First-principles data

monoclinic MnBa$_2$O$_3$ in C2/c | a test of r2SCAN's magnetic order (no splitting calculated) | HSE06 mean altermagnetic band splitting: 0.000 eV
monoclinic U$_8$C$_7$As$_4$ in P2/m, temperature: 1200 | PET-OMat | linear thermal expansivity α averaged over 300–1200 K in MD with a foundation potential: 9.9 ppm/K | difference between the highest and lowest axial thermal expansion coefficients over 300–1200 K from molecular dynamics with a universal machine-learning potential: 2.2 ppm/K